Computed values

amorphous Si3N4 with 4.3 NH2 and 4.3 NH per nm², reaction N-H* + HfCp(NMe2)3 → N-Hf(C5H5)(NMe2)2* + HNMe2 (HfCp(NMe2)3 = (cyclopentadienyl)tris(dimethylamido)hafnium) at a full inhibitor layer of benzenethiol (bound by PhSH + NH2* → C6H5S* + NH3; 3.4 per nm²), less one molecule per cell,, 1.16 nm² cell / HSE06-D3(BJ)//r²SCAN+rVV10 (remark: not checked against measurements; its edge-sharing tetrahedra may be unusually reactive; one patch of a glass that a learned potential made; the slab has a lower form) / transition-state energy relative to the separated reactants 0.79 eV / activation energy E_a referenced to the adsorbed state 1.71 eV / ΔE_TS, inhibited minus uninhibited surface, each at its best site 1.39 eV / reaction energy before product desorption, relative to the separated reactants 0.69 eV / net reaction energy with reactants and products at infinite separation 0.06 eV
clean TiN(100), reaction [C5H7O2]* + RuO4 → [C5H7O2]O2RuO2* at a full inhibitor layer of acetylacetone (enol) (bound by Hacac → C5H7O2* + ½ H2; 3.4 per nm²), lateral cell area: 1.78 nm² / rev-vdW-DF2//r²SCAN+rVV10 (remark: not checked against measurements) / transition-state energy relative to the separated reactants -0.13 eV / reaction energy before product desorption, relative to the separated reactants -1.42 eV
amorphous SiO2 with 4.1 OH/nm², reaction O-[C4H12NSi]* + HfCp(NMe2)3 → O-Hf(C5H5)(NMe2)2* + [C4H12NSi]NMe2 (HfCp(NMe2)3 = (cyclopentadienyl)tris(dimethylamido)hafnium) at a full inhibitor layer of bis(dimethylamino)dimethylsilane (bound by SiMe2(NMe2)2 + H* → SiC4H12N* + C2H7N; 2.1 per nm²), less one molecule per cell,, lateral cell area: 1.45 nm² / HSE06-D3(BJ)//r²SCAN+rVV10 (remark: not checked against measurements; one patch of a glass that a learned potential made; the reference layer relaxed to a lower form; the slab has a lower form) / transition-state energy relative to the separated reactants 1.32 eV / activation energy E_a referenced to the adsorbed state 2.27 eV / reaction energy before product desorption, relative to the separated reactants -0.28 eV / net reaction energy with reactants and products at infinite separation -0.52 eV
amorphous Si36F8O68 representing fluorosilicate glass (SiOF) with 7 at.% F, reaction Si-O + HF → Si-F + H-O of one molecule with one Si-O bond, min. found across such bonds / rev-vdW-DF2 on r²SCAN+rVV10 geometries (remark: barely checked against measurements; the glass is a bond-switching model; probably about 0.2 eV too low, to judge by coupled cluster on molecules; the attacked bond doesn't fully break) / E(TS) − E(free molecule) − E(empty glass) 0.64 eV
amorphous HfO2 with 6.7 OH/nm², reaction O-H* + Hf(NEtMe)4 → O-Hf(NEtMe)3* + HNEtMe (Hf(NEtMe)4 = tetrakis(ethylmethylamido)hafnium) at a full inhibitor layer of butylphosphonic acid (bound by BuPO3H2 + OH* → PC4H10O3* + H2O; 3.3 per nm²), lateral cell area: 1.19 nm² / ωB97M-V//r²SCAN+rVV10 (remark: not checked against measurements; a structure isn't fully relaxed; from a constrained structure, not a true saddle; one patch of a glass that a learned potential made; other bonds change too) / transition-state energy relative to the separated reactants 3.30 eV / activation energy E_a referenced to the adsorbed state 4.21 eV / ΔE_TS, inhibited minus uninhibited surface, each at its best site 5.55 eV
clean (0001) surface of cobalt, reaction MoO2Cl2 → MoOCl2* + O* at a full inhibitor layer of (dimethylamino)trimethylsilane (bound by SiMe3(NMe2) → SiC5H14N* + ½ H2; 2.0 per nm²), less one molecule per cell,, lateral cell area: 1.47 nm² / optB88-vdW//r²SCAN+rVV10 (remark: not checked against measurements) / transition-state energy relative to the separated reactants -2.06 eV / activation energy E_a referenced to the adsorbed state 0.51 eV / ΔE_TS, inhibited minus uninhibited surface, each at its best site -0.55 eV / reaction energy before product desorption, relative to the separated reactants -2.09 eV
clean (110) surface of molybdenum, reaction MoCl5 → MoCl4* + Cl* at a full inhibitor layer of imidazole (bound by imidazole → C3H3N2* + ½ H2; 5.9 per nm²), lateral cell area: 1.54 nm² / r²SCAN+rVV10 (remark: not checked against measurements) / transition-state energy relative to the separated reactants -2.25 eV / reaction energy before product desorption, relative to the separated reactants -3.76 eV
amorphous Al2O3 with 7.2 OH/nm², reaction [C2H5O]* + Mo(NtBu)2(NMe2)2 → NMe2* + [C2H5O]Mo(NtBu)2(NMe2) (Mo(NtBu)2(NMe2)2 = bis(tert-butylimido)bis(dimethylamido)molybdenum) at a full inhibitor layer of ethanol (bound by EtOH + OH* → C2H5O* + H2O; 5.4 per nm²), less one molecule per cell,, lateral cell area: 1.11 nm² / HSE06-D3(BJ)//r²SCAN+rVV10 (remark: not checked against measurements; from a constrained structure, not a true saddle; one patch of a glass that a learned potential made; the constraint may raise the top; the slab has a lower form) / transition-state energy relative to the separated reactants 0.92 eV
clean (110) surface of tungsten, reaction MoCl5 → MoCl4* + Cl* at a full inhibitor layer of trichloro(propyl)silane (bound by Si(nPr)Cl3 → SiC3H7* + 3 Cl*; 1.3 per nm²), less one molecule per cell,, lateral cell area: 1.48 nm² / optB88-vdW//r²SCAN+rVV10 (remark: not checked against measurements; the inhibitors move aside, over an unknown barrier) / transition-state energy relative to the separated reactants -6.32 eV / ΔE_TS, inhibited minus uninhibited surface, each at its best site -0.33 eV
hydrogenated amorphous silicon (a-Si:H) containing 10% hydrogen (H12Si108 supercell), reaction Si-H + HF → Si-F + H2 of one molecule with one Si-H bond, at one representative 1.5 Å bond, attacked Si with bond lengths Si–H 1.50 Å and Si–Si 2.35, 2.36 and 2.36 Å, leaving H bonded to 1 Si / r²SCAN+rVV10 (remark: barely checked against measurements; a learned potential made the glass; some cells of the glass have a lower form; probably about 0.2 eV too low, to judge by coupled cluster on molecules) / E(TS) − E(free molecule) − E(empty glass) 1.34 eV
clean (0001) surface of ruthenium, reaction Hf(MeCp)2Me(OMe) → Hf(MeCp)2(OMe)* + Me* (Hf(MeCp)2Me(OMe) = methoxo(methyl)bis(methylcyclopentadienyl)hafnium) at a full inhibitor layer of acetic acid (bound by AcOH → C2H3O2* + ½ H2; 7.6 per nm²), less one molecule per cell,, lateral cell area: 1.57 nm² / optB88-vdW//r²SCAN+rVV10 (remark: not checked against measurements; a surface atom is drawn up, over an unknown barrier; from a constrained structure, not a true saddle; the inhibitors move aside, over an unknown barrier) / transition-state energy relative to the separated reactants 3.53 eV / activation energy E_a referenced to the adsorbed state 4.35 eV / ΔE_TS, inhibited minus uninhibited surface, each at its best site 4.84 eV
clean (111) surface of copper, reaction HfCp2Cl2 → Hf(C5H5)2Cl* + Cl* (HfCp2Cl2 = dichlorobis(cyclopentadienyl)hafnium) at a full inhibitor layer of acetylacetone (enol) (bound by Hacac → C5H7O2* + ½ H2; 2.7 per nm²), less one molecule per cell,, lateral cell area: 1.48 nm² / r²SCAN+rVV10 (remark: not checked against measurements; a lower path may exist; the inhibitors move aside, over an unknown barrier) / transition-state energy relative to the separated reactants -0.46 eV / activation energy E_a referenced to the adsorbed state 0.57 eV / ΔE_TS, inhibited minus uninhibited surface, each at its best site 0.25 eV
porous OSG (SiCOH) network of composition Si27C18O45H54 with three Si atoms for every two methyl groups, reaction Si-O + NH3 → Si-NH2 + H-O of one molecule with one Si-O bond, at one 1.63 Å bond selected for a low product energy, attacked Si coordinated by 3 O and 1 C, leaving O by 2 Si, Si–O–Si angle 138° / r²SCAN on r²SCAN+rVV10 geometries (remark: barely checked against measurements; the glass is a bond-switching model; probably about 0.2 eV too low, to judge by coupled cluster on molecules) / E(TS) − E(free molecule) − E(empty glass) 1.49 eV / barrier to reaction from the molecule's energetically most favourable state beside the bond 1.71 eV
Si42C10O64 model of amorphous silicon oxycarbide containing 9 at.% carbon and no hydrogen, reaction Si-O + HF → Si-F + H-O of one molecule with one Si-O bond, min. found across such bonds / rev-vdW-DF2 on r²SCAN+rVV10 geometries (remark: barely checked against measurements; the glass is a bond-switching model; probably about 0.2 eV too low, to judge by coupled cluster on molecules) / E(TS) − E(free molecule) − E(empty glass) 0.07 eV
bare Ge(001)-2×1 surface, reaction BH3(g) → BH2* + H* (dissociative adsorption; BH2 goes to the Sn atom and H to the Ge atom) at the two atoms of one dimer (bare Ge and bare Sn), 2.56 nm² slab cell / rev-vdW-DF2//r²SCAN+rVV10 (remark: r2SCAN+rVV10 missed its lab check on barriers) / transition-state energy relative to the separated reactants -0.71 eV / reverse activation energy 0.22 eV
amorphous SiBCN network in which 8% of the atoms are hydrogen (simulation cell Si28B24N54C8H10), reaction Si-N + NH3 → Si-NH2 + H-N of one molecule with one Si-N bond, single site selected for low E_TS, d(Si–N) = 1.71 Å, attacked Si bonded to 2 N + 1 C, leaving N to 3 Si, ∠Si–N–Si = 112° and 114° from this bond / PBE0-D3(BJ) on r²SCAN+rVV10 geometries (remark: barely checked against measurements; the glass is a bond-switching model; this glass's gap and easiest reactions may be those of defects; probably about 0.2 eV too low, to judge by coupled cluster on molecules; the attacked bond doesn't fully break) / E(TS) − E(free molecule) − E(empty glass) -0.40 eV / barrier to reaction from the molecule's energetically most favourable state beside the bond 1.54 eV